First-principles data

We ran DFT-r2SCAN on In on Ga's site in zinc-blende GaP (space group F-43m) (charge 0) (remark: such values missed their lab check, which had only other elements; one k-point can split like atoms by about 0.3 eV) and found that its mean initial-state P 2p binding energy shift of 4 atoms at 2.5 Å from the defect centre, relative to the pristine crystal is -0.10 eV and its mean initial-state Ga 2p binding energy shift of 12 atoms at 3.9 Å from the defect centre, relative to the pristine crystal is -0.02 eV.